DFT results

| crystal | space group | system | theory | remark | result |
|---|---|---|---|---|---|
| TaWMoS₆ | - | nanosheet | DFT (r2SCAN) | - | work function Φ 5.91 eV |
| PbSi3C4 | Amm2 | Imm2 order | PBE+D3 | doubtful: it includes the strain energy of another functional's geometry | ΔHf 0.32 eV atom⁻¹ |